Computed values

DFT-r2SCAN run on CoBC₄N₄ (P4₂/mmc) finished: net magnetic moment μ = 0.00 μB/atom
DFT-r2SCAN run on TiNb₄Be₂Si (I4/mcm) finished: net magnetic moment μ = 0.00 μB/atom
r²SCAN+U run on vanadium(IV) oxyfluoride (Pna2₁) finished: net magnetic moment μ = 0.00 μB/atom
DFT-r2SCAN run on PdPt₈Pb (I4/mmm) finished: net magnetic moment μ = 0.00 μB/atom
DFT-r2SCAN run on RuOF₃ (Cc) finished: net magnetic moment μ = 0.00 μB/atom
DFT-r2SCAN run on Li₄GeSe₄ (Fmm2) finished: net magnetic moment μ = 0.00 μB/atom
DFT-PBE run on NiSiSe (P213) finished: net magnetic moment μ = 0.00 μB/atom
r²SCAN+rVV10 run on CsPTeO₆ (P312) finished: net magnetic moment μ = 0.00 μB/atom
r²SCAN+rVV10 run on NaLi2AlF6 (P-1) finished: net magnetic moment μ = 0.00 μB/atom
r²SCAN+U+rVV10 run on KNiCrF6 (P-31c) (remark: the magnetic order is undecided) finished: net magnetic moment μ = 0.11 μB/atom
DFT-r2SCAN run on LuCo4B4 (P42/n) (remark: the magnetic order is undecided) finished: net magnetic moment μ = 0.00 μB/atom
DFT-r2SCAN run on NaSrAs (F4̄3m) finished: net magnetic moment μ = 0.00 μB/atom
DFT-PBE run on Nb₂IrB₂ (P4/mnc) finished: net magnetic moment μ = 0.00 μB/atom
DFT-r2SCAN run on Ca₂BeIrO₆ (Pc) finished: net magnetic moment μ = 0.00 μB/atom
r²SCAN+U run on ZnMo₂O₂(P₂O₇)₂ (P4̄2₁c) finished: net magnetic moment μ = 0.00 μB/atom
DFT-r2SCAN run on Rb₂GdGaSi₄O₁₂ (C2/c) (remark: the magnetic order is undecided) finished: net magnetic moment μ = 0.00 μB/atom